Calculated properties

Formula; Symmetry; Case; Theory; Remark; Surface energy σ [J m-2]
Ra2Pb; Pnma; (210) surface; r²SCAN; -; 0.44
BaSr₃Sc₂Ta₂O₁₂(201) surface; Pn3̄; -; r²SCAN; -; 1.54
Pb2GeTa4O13; P21; (010) surface; r²SCAN; may be polar; 1.08
Ca4MgS5; Immm; (150) surface; r²SCAN; -; 0.49
LiSrAlSb₂(112̄2) surface; P3m1; -; r²SCAN; -; 0.56
ZnIn₂As₂Br₂(010) surface; Pmn2₁; -; r²SCAN; -; 0.03
ErHf3Ru4; Im-3m; (100) surface; r²SCAN; -; 2.53
LaNiBi(100) surface; F4̄3m; ISPIN = 1; r²SCAN; -; 0.84
Sr3TiV2O9; P-3m1; (11-22) surface; r²SCAN; -; 1.30
Tl₃In₃Se₂S₄(001) surface; C2/m; -; r²SCAN; -; 0.16
Sr₂AlRhO₆(101̄2) surface; P6₃mc; -; r²SCAN; -; 1.23
B2 PdIn(211) surface; -; -; GGA-PBEsol; -; 1.07
LaAlTiSnO₆(011̄2) surface; R3; -; r²SCAN; -; 0.98
Mg₄FeRh₅(111) surface; P4/mmm; -; r²SCAN; -; 1.94
Cs2Rb3KTa2O8; P1; (101) surface; r²SCAN; -; 0.29
MgAl₂GeN₄(110) surface; I4̄2m; -; r²SCAN; -; 2.22